First-principles data

amorphous SiO2 with 4.1 OH per nm², (2,4-dimethylpentadienyl)(ethylcyclopentadienyl)ruthenium adsorbed, 1.45 nm² cell, gas at 10 Pa; transition-state theory on rev-vdW-DF2//r2SCAN+rVV10 (remark: not checked against measurements; one patch of a glass that a learned potential made; the slab has a lower form); lg θeq for molecular adsorption at 250 °C, with no reactions considered -4.5
amorphous InGaZnO4, In atom (with a share of the trapped electrons; neighbours O at 2.18, 2.27, 2.35 and 2.41 Å; nearest metal Zn at 2.74 Å; 1.62 Å from the defect) at an O vacancy (charge 0; the missing O was bonded to 1 In and 3 Zn; nearest metals In at 1.6 Å, Zn at 1.8 Å, Zn at 2.2 Å, Zn at 2.6 Å and In at 3.2 Å); DFT-r2SCAN (remark: a learned potential made the glass); ns(defect) − ns(no defect) within the same atom's sphere 0.19